Computed values

bare (111) face of copper, reaction [C4H9S]* + SiH3(NSi2H6) → NSi2H6* + [C4H9S]SiH3 at a full inhibitor layer of butanethiol (bound by BuSH → C4H9S* + ½ H2; 6.1 per nm²), 1.48 nm² cell, gas at 10 Pa
functional: transition-state theory on r2SCAN+rVV10
remark: not checked against measurements; a surface atom is drawn up, over an unknown barrier; from a constrained structure, not a true saddle; with estimated vibrations
log10 of the prefactor of the reaction from the adsorbed state in s⁻¹ (250 °C): 10.0
log10 of the rate constant of the reaction from the adsorbed state in s⁻¹ (250 °C): -36.1

amorphous HfO₂ with 6.7×10¹⁴ OH/cm², reaction SiH3(nBu) → SiH2(nBu)* + H* (with one of the surface's OH pulled off it and onto the Si in the product's settled form, so that the unit has no bond to the surface; SiH3(nBu) = butylsilane), 1.19 nm² cell
functional: HSE06-D3(BJ)//r2SCAN+rVV10
remark: r2SCAN+rVV10 missed its lab check on barriers; one patch of a glass that a learned potential made
activation barrier (from the adsorbed state): 1.02 eV
transition-state energy (relative to the separated reactants): -0.04 eV

amorphous WO3 with 4.1 OH per nm² (a model of tungsten's native oxide), carrying the product of Mo(PhEt)2 → Mo(PhEt)* + PhEt, reaction Mo(PhEt)* + H2 → Mo(H2)* + PhEt, 1.46 nm² cell
functional: HSE06-D3(BJ)//r2SCAN+rVV10
remark: not checked against measurements; a lower path may exist; from a constrained structure, not a true saddle; one patch of a glass that a learned potential made; the precursor's own reaction is doubtful
activation barrier (from the adsorbed state): 1.39 eV
transition-state energy (relative to the separated reactants): 1.26 eV

clean (100) surface of TiN, reaction Hf(MeCp)2Me2 → Hf(MeCp)Me2* + MeCp* (Hf(MeCp)2Me2 = dimethylbis(methylcyclopentadienyl)hafnium), 1.78 nm² cell
functional: optB88-vdW//r2SCAN+rVV10
remark: not checked against measurements
reaction energy (from the separated reactants to the adsorbed products): -0.86 eV

dried amorphous SiO₂ with 1.4 × 10¹⁴ free OH/cm² and strained, exposed surface Si, bis(ethylcyclopentadienyl)ruthenium adsorbed on a full inhibitor layer of butanethiol (bound by BuSH → C4H9S* + H*; 0.7 per nm²), 1.45 nm² cell
functional: ωB97M-V//r2SCAN+rVV10
remark: not checked against measurements; one patch of a glass that a learned potential made; the slab has a lower form
molecular adsorption energy (negative if bound): -1.07 eV

β-Si3N4(0001) with 6.0 OH and 6.0 NH per nm², carrying the product of O-H* + Mo(C6H6)2 → O-Mo(C6H6)(C6H6·H)*, reaction Mo(C6H6)(C6H6·H)* + H2 → MoH(C6H6)* + C6H6·H2, 1.50 nm² cell
functional: ωB97M-V//r2SCAN+rVV10
remark: not checked against measurements; the slab has a lower form
reaction energy (from the separated reactants to the adsorbed products): 0.58 eV
reaction energy (from the separated reactants to the separated products): 0.75 eV
desorption energy of the gaseous product: 0.17 eV

bare (0001) face of ruthenium, reaction [C6H4FN]H* + Ru(EtCp)2 → [C6H4FN]Ru(EtCp)* + EtCpH (Ru(EtCp)2 = bis(ethylcyclopentadienyl)ruthenium) at a full inhibitor layer of FC6H4NH2 (bound by FC6H4NH2 → C6H5NF* + ½ H2; 2.5 per nm²), less one molecule per cell,, 1.57 nm² cell, gas at 10 Pa
functional: transition-state theory on rev-vdW-DF2//r2SCAN+rVV10
remark: not checked against measurements; with estimated vibrations
log10 of the rate constant of the reaction from the adsorbed state in s⁻¹ (250 °C): -10.2

amorphous Al₂O₃ with 7.2×10¹⁴ OH/cm², reaction WOCl4 → WOCl3* + Cl* at a full inhibitor layer of aniline (bound by aniline + OH* → C6H6N* + H2O; 4.5 per nm²), 1.11 nm² cell
functional: r2SCAN+rVV10
remark: not checked against measurements; from a constrained structure, not a true saddle; one patch of a glass that a learned potential made; the slab has a lower form
transition-state energy (relative to the separated reactants): 3.74 eV
activation barrier (from the adsorbed state): 4.25 eV
shift of the transition-state energy by the inhibitor (inhibited less uninhibited surface, each at its best site): 4.90 eV